| formula | space group | functional | remark | total energy with respect to the P42/m structure [meV/atom] |
|---|---|---|---|---|
| palladium(II) selenide | P63mc | SevenNet-l3i5 (machine-learned potential) | doubtful: it relaxed to a cell whose proportions differ from the given one's by over 8% | 67.95 |
| palladium sulfide | P63/mmc | DFT-PBEsol | doubtful: it includes the strain energy of another functional's geometry | 177.7 |